Simulation summary

| compound | symmetry | case | method | remark | result | measured |
|---|---|---|---|---|---|---|
| monoclinic VTiSSe3 | Pm | - | PBE+D3(BJ) | - | volume 19.0 Å³ per atom | - |
| monoclinic Ti3GeO8 | P2 | - | LAK | - | me* 1.59 m_e | - |
| GeSi2 | Cm | - | PBE | - | volume 21.5 Å³ per atom | - |
| orthorhombic GdPtCu5 | Pnma | - | PBE+U | - | maximum local spin moment 6.910 Bohr magnetons | - |
| monoclinic ordered Cd0.75Zn0.25O | C2/m | - | PBE | - | formation energy per atom -1.04 eV atom⁻¹ | - |
| rhombohedral Ga2InB3N6 | R3 | at 3 GPa | r2SCAN+rVV10 | - | computed smallest direct gap 2.281 eV | - |
| GeBi2Se2Te2 | - | 2D sheet, +2% uniaxial strain in its plane, at right angles to a shortest lattice vector, other dimensions held | optB88-vdW | - | strain energy Es 1.951 meV atom⁻¹; 2D uniaxial stress σ (positive in tension) 1.407 N/m | - |
| SnMoS2Se2 | P-6m2 | +3% biaxial strain in the (0001) plane, other dimensions held | LDA | - | computed band gap 0.00 eV | - |
| Al2Cu | P4/mmm | - | LDA | - | formation energy per atom -0.05 eV atom⁻¹ | Al2Cu (θ, I4/mcm): formation enthalpy -0.139 eV/atom |
| monoclinic GeSb2S2Te2 | Cm | at 1.5 GPa | LDA | - | volume 26.4 Å³ per atom | - |
| tetragonal Li4SrN2 | I4_1/amd | -1.5% biaxial strain in the (001) plane | PBEsol | - | computed smallest direct gap 1.267 eV | - |
| monoclinic CuZr | Cm | +1.5% biaxial strain in the (010) plane | r²SCAN | - | near-Fermi-level density of states (DOS, window half-width ≈ 0.2 eV) 0.909 states/eV per atom | - |
| WAsI | P-6m2 | at 2 GPa | PBE+D3(BJ) | - | volumetric change -2.320 % | - |
| Sn2SO5 | C2/m | on the lattice of Pb2SO5 | r²SCAN | - | reciprocal of the direction-averaged inverse hole effective mass 1.987 m_e | - |
| SrSnO3 | Imma | - | MACE-MPA-0 (machine-learned potential) | - | formation energy per atom -2.38 eV atom⁻¹ | - |
| monoclinic W4Mo2Ir3Ag3 | Pm | -2% biaxial strain in the (001) plane | r²SCAN | - | volume 15.1 Å³ per atom | - |
| orthorhombic ordered Ge0.5Sn0.5Se2 | Imma | - | MS2 | doubtful | near-Fermi-level density of states (DOS, window half-width ≈ 0.4 eV) 0.156 states/eV per atom | - |
| hexagonal WMo2N3 | P-6m2 | - | PBEsol | without LO-TO splitting | ω_max(Γ) 635 cm^-1 | - |
| Se | Pbam | - | LDA | doubtful | mean Fermi speed 11.31 10⁵ m/s | - |
| KBaZrNbO6 | F-43m | +1.6% biaxial strain in the (001) plane | PBEsol | - | strain energy Es 7.905 meV atom⁻¹; mean in-plane stress (negative in compression) 5.863 GPa | - |
| AgCu3O2 | Cmce | - | WC | - | computed band gap 0.46 eV | - |
| monoclinic Ga5AlN6 | Cm | - | PBEsol | - | me* 0.19 m_e | - |
| KLaHfFeO6 | F-43m | - | PBEsol | - | lattice parameter a 7.791 Å; calculated density 7.140 g/cm³; mean nearest-neighbour (NN) spacing 2.058 Å | - |
| rhombohedral ScIn3O6 | R3 | +1.5% biaxial strain in the (0001) plane | WC | - | strain energy Es 5.558 meV atom⁻¹; mean in-plane stress (negative in compression) 4.649 GPa | - |
| tetragonal Ba2TiSnO6 | P4/mmm | +2% uniaxial strain along [001] | PBE | - | strain energy Es 3.317 meV atom⁻¹; uniaxial normal stress (compression negative) 3.836 GPa | - |
| orthorhombic Pb2HfSnO6 | Pmm2 | - | HSE06@PBE | - | computed band gap 3.53 eV | - |
| monoclinic ZrTi2Mo2N5 | C2/m | - | PBE | - | near-Fermi-level density of states (DOS, window half-width ≈ 0.2 eV) 0.467 states/eV per atom | - |
| tetragonal MnSn | P4/mmm | - | PBEsol | doubtful: it includes the strain energy of another functional's geometry | formation energy per atom 0.31 eV atom⁻¹ | - |
| SnZn4S5 | R3m | - | PET-OMat-S (machine-learned potential) | without LO-TO splitting | ω_max(Γ) 343 cm^-1 | - |
| tetragonal ordered NaI0.5Br0.5 | P4/mmm | - | LAK | - | computed smallest direct gap 4.676 eV | - |
| hexagonal KAg4In6 | P-6m2 | - | LDA | - | softest optical mode frequency at q = 0 (negative if unstable) 37.63 cm^-1 | - |
| monoclinic ordered PbZr0.5Hf0.5O3 | Cm | - | SevenNet-l3i5 (machine-learned potential) | - | formation energy per atom -2.50 eV atom⁻¹ | - |